Simulation summary

K3La2PaS6 (C2/m)
functional: r²SCAN+rVV10
magnitude of the Pa spin magnetic moment with spin-orbit coupling: 0.98 μB

Y4PdSe2S (P2/m)
functional: DFT (r2SCAN)
principal EFG component Vzz at the S site: -1.19 ×10²¹ V/m²
S-site field-gradient asymmetry parameter: 0.80
abs(CQ) for S: 2.00 MHz
highest NQR transition frequency for S: 1.10 MHz

Pd2PtAgB (P4/mmm)
functional: DFT (r2SCAN)
density of states at the Fermi level: 0.10 per eV per atom

LaIr2SnSb (No. 129)
functional: DFT (r2SCAN)
principal EFG component Vzz at the La site: 6.20 ×10²¹ V/m²
La-site field-gradient asymmetry parameter: 0.00
abs(CQ) for La: 30.9 MHz
highest NQR transition frequency for La: 6.62 MHz
principal EFG component Vzz at the Sn site: -8.67 ×10²¹ V/m²
Sn-site field-gradient asymmetry parameter: 0.00